r²SCAN+rVV10 run on hydroxyl-covered wurtzite-type ZnO(0001) bearing 5.6 bridge-bonded OH groups per square nanometer, surface Zn atom (bonded to H and 3 O; 1.0 Å below the adsorbate-free surface's top heavy atom) beside reacted SiH4 (split into SiH3 (on O) and H (on Zn)), at a coverage of 0.92/nm² (remark: the slab has an unscreened polarization field; other products may be lower) finished: d(Zn–H) = 1.57 angstrom, min. Zn-O bond distance = 2.04 angstrom, longest Zn–O bond = 2.06 angstrom